Calculations on Ag2Cd (No. 194) with PBE+D4 yield a density of states within about 0.4 eV of the Fermi energy of 0.329 states/eV per atom.
With r2SCAN meta-GGA, we obtain for HfZr (P-6m2) a density of states within about 0.4 eV of the Fermi energy of 0.863 states/eV per atom.